Computed values

- hydroxylated hexagonal La2O3(0001), with 10.0 OH per nm², F atom (bonded to La of the surface; accepting 3 H bonds from O) of reacted XeF2 (split into Xe (with no bond to the surface) and 2 × F (on La)), coverage 0.83 per nm²: r2SCAN+rVV10 (remark: one of several forms of this termination; the surface is metastable, as it has a lower form; other products may be lower) F(adsorbate)-La(surface) bond distance 2.36 Å, d_min(H···A) for H-bonds accepted from O 1.83 Å, z − z(top heavy atom of the adsorbate-free surface) 0.7 Å